Computed values

HCOOH(ads) → HCOO(ads) + H(ads) on Ir(111) at a F precoverage of 11.6 nm⁻², A = 1.03 nm² by harmonic transition-state theory on r²SCAN+rVV10//rev-vdW-DF2 (remark: the same calculation in rev-vdW-DF2 missed its lab check on clean surfaces' barriers; the barrier may be too high, as the path starts above the reactants' lowest state) -> log10 of the rate constant of the forward reaction in s⁻¹ at 200 °C 3.5, log10 of the rate constant of the forward reaction in s⁻¹ at 300 °C 5.2, log10 of the rate constant of the forward reaction in s⁻¹ at 400 °C 6.3, log₁₀(k_−1/s⁻¹), reverse step, per site with θ = 1 for each reacting adsorbate, T = 300 °C 3.4
the reaction CH3CH(CH3)NCHCH3* → CH3CH(CH3)NCCH3* + H* on Al-terminated θ-CuAl2(001) by harmonic transition-state theory on rev-vdW-DF2 (remark: this method missed its lab check on barriers) -> log10 of the rate constant of the forward reaction in s⁻¹ at 200 °C 3.1, log10 of the rate constant of the forward reaction in s⁻¹ at 300 °C 5.0, log10 of the rate constant of the forward reaction in s⁻¹ at 400 °C 6.3, log₁₀(k_−1/s⁻¹), reverse step, per site with θ = 1 for each reacting adsorbate, T = 300 °C 9.9, reactive sticking coefficient at 300 °C (log10) 0.0
CH₃OH_ads → CH₂OH_ads + H_ads on aluminum-terminated RuAl(100) by harmonic transition-state theory on rev-vdW-DF2 (remark: this method missed its lab check on barriers) -> log10 of the rate constant of the forward reaction in s⁻¹ at 200 °C -1.6, log10 of the rate constant of the forward reaction in s⁻¹ at 300 °C 0.8, log10 of the rate constant of the forward reaction in s⁻¹ at 400 °C 2.5, log₁₀(k_−1/s⁻¹), reverse step, per site with θ = 1 for each reacting adsorbate, T = 300 °C -0.1, reactive sticking coefficient at 300 °C (log10) -9.1
the reaction MoO2(NH2)Cl* → MoO2(NH2)* + Cl* on Mo/N-terminated β-Mo2N(001) by harmonic transition-state theory on RPBE//rev-vdW-DF2 (remark: the program warned about an electronic state) -> log10 of the rate constant of the forward reaction in s⁻¹ at 200 °C 8.6, log10 of the rate constant of the forward reaction in s⁻¹ at 300 °C 9.4, log10 of the rate constant of the forward reaction in s⁻¹ at 400 °C 9.9, log₁₀(k_−1/s⁻¹), reverse step, per site with θ = 1 for each reacting adsorbate, T = 300 °C 12.4
reaction Si3H8* + Cl* → SiH3SiH2SiH2* + HCl* on Si-terminated ZrSi2(021) (axes c < a < b) by harmonic transition-state theory on optB88-vdW//rev-vdW-DF2 (remark: the same calculation in rev-vdW-DF2 missed its lab check on barriers; a pose with a barely broken bond is lower; a lower minimum lies just before the saddle; probably too high; only an estimate, as no saddle converged; further bonds break past the saddle) -> log₁₀(k1/s⁻¹), forward step, per site with θ = 1 for each adsorbed reactant, T = 200 °C 3.3, log₁₀(k1/s⁻¹), forward step, per site with θ = 1 for each adsorbed reactant, T = 300 °C 5.2, log₁₀(k1/s⁻¹), forward step, per site with θ = 1 for each adsorbed reactant, T = 400 °C 6.5
reaction Ru(tmm)(CO)3* → Ru(CH2C(CH)CH2)(CO)3* + H* on Ru/Si-terminated CsCl-type RuSi(110), tmm: trimethylenemethane by harmonic transition-state theory on optB88-vdW//rev-vdW-DF2 (remark: the same calculation in rev-vdW-DF2 missed its lab check on barriers; the barrier may be too low, as DFT didn't follow the whole path) -> log10 of the rate constant of the forward reaction in s⁻¹ at 200 °C 3.5, log10 of the rate constant of the forward reaction in s⁻¹ at 300 °C 5.1, log10 of the rate constant of the forward reaction in s⁻¹ at 400 °C 6.3, log₁₀(k_−1/s⁻¹), reverse step, per site with θ = 1 for each reacting adsorbate, T = 300 °C -5.2, reactive sticking coefficient at 300 °C (log10) -7.0
the reaction MoCl4* → MoCl3* + Cl* on Mo(110) precovered with 3.6 C2H5 per nm², 1.12 nm² cell by harmonic transition-state theory on RPBE//rev-vdW-DF2 (remark: it may split as it lands; may be too fast, as any rise to the separated fragments isn't counted; further bonds break past the saddle) -> log10 of the rate constant of the forward reaction in s⁻¹ at 200 °C 10.2, log10 of the rate constant of the forward reaction in s⁻¹ at 300 °C 10.6, log10 of the rate constant of the forward reaction in s⁻¹ at 400 °C 10.9
breakdown of Al(CH₃)₂Cl₂ already adsorbed on Al/Sc-terminated Al₃Sc(111) into Al(CH₃)Cl₂* and CH₃* by harmonic transition-state theory on rev-vdW-DF2 (remark: this method missed its lab check on barriers; a lower path, on which other bonds change too, may exist; only an estimate, as no saddle converged) -> log10 of the rate constant of the forward reaction in s⁻¹ at 200 °C 2.5, log10 of the rate constant of the forward reaction in s⁻¹ at 300 °C 4.0, log10 of the rate constant of the forward reaction in s⁻¹ at 400 °C 5.1, log₁₀(k_−1/s⁻¹), reverse step, per site with θ = 1 for each reacting adsorbate, T = 300 °C 2.1